| Compound | Space group | Case | Theory | Remark | Result |
|---|---|---|---|---|---|
| PbSnHg2Cu4Se8 | Imm2 | - | SevenNet-0 (machine-learned potential) | - | polycrystalline transverse sound velocity 1.268 km/s; Debye characteristic temperature from elastic data 144.1 K |
| In4P2AsSb | I-4 | Si_P defect (site 1 of 2), 1 in every 10 substituted | r²SCAN+D3(BJ) | - | substitutional energy 1.7 eV |
| La2AsSe | P4/mmm | (110) surface, 9.1 Å film | optB88-vdW | doubtful | DOS within ~0.2 eV of EF 0.319 states/eV per atom |
| Sr3Si2As4 (001) | C2/c | film thickness 12.4 Å | HSE | - | E_vac − E_CBM 2.9 eV |